Simulation summary

V5CuB6 [Amm2] | r2SCAN | ρ × λ: 13.7 10⁻¹⁶ Ω m² | ρλ along the best axis: 9.0 10⁻¹⁶ Ω m² | (ρλ)_max (worst axis): 34.1 10⁻¹⁶ Ω m² | net transport spin polarization along the majority-spin direction: 0.00 %